{"formula": "HfAl₂F₈ (hafnium aluminum fluoride)", "sg": "C2/m", "xc": "HSE06", "remark": "doubtful: it includes the strain energy of another functional's geometry", "E_f [eV atom⁻¹]": -3.46}
{"formula": "AgAlO2", "sg": "P63/mmc", "experimental value": "a = 2.896, c = 12.219 Å (2H, single crystal, X-ray diffraction)", "xc": "HSE06", "a [angstrom]": 2.889, "lattice parameter c [angstrom]": 12.22, "density [g cm⁻³]": 6.276, "average distance from each atom to its closest neighbor [angstrom]": 1.966, "shortest Al nearest-neighbour distance [angstrom]": 1.921, "maximum distance from Al to its first-shell neighbors [angstrom]": 1.921}